Computed values

compound	system	functional	remark	¹¹⁵In hyperfine tensor average (A_xx + A_yy + A_zz)/3 [MHz]	¹¹⁵In hyperfine interaction along the principal axis of weakest coupling [MHz]	¹¹⁵In HFCC (intermediate-magnitude principal component) [MHz]	¹¹⁵In hyperfine coupling tensor principal component (largest in magnitude) [MHz]
amorphous InGaZnO4 of low density (4.75 g/cm³)	In atom (neighbours O at 2.03, 2.10, 2.11 and 2.17 Å; nearest metal Zn at 2.95 Å; 2.18 Å from the defect) at an O vacancy (charge +1; the missing O was bonded to 3 In; nearest metals In at 2.2 Å, In at 2.3 Å, In at 3.0 Å, Zn at 3.2 Å and In at 3.7 Å)	LAK on r²SCAN geometries	not checked against measurements; a learned potential made the glass; the isotropic part lacks core polarization; this form is never the stable one in HSE06	1472	1435	1436	1544
non-crystalline In–Ga–Zn oxide with [In]:[Ga]:[Zn] = 3:1:1	In atom (neighbours O at 2.10, 2.13, 2.18, 2.18 and 2.21 Å; nearest metal Ga at 3.00 Å; 2.24 Å from the defect) at an O vacancy (charge +1; the missing O was bonded to 4 In; nearest metals In at 2.1 Å, In at 2.2 Å, In at 2.6 Å, In at 2.6 Å and In at 3.7 Å)	r2SCAN	not checked against measurements; a learned potential made the glass; it may ionize in a larger cell; this method's Ga and In couplings were 30 to 70% too small in two measured radicals; the isotropic part lacks core polarization; this form is never the stable one in HSE06	858	834	835	905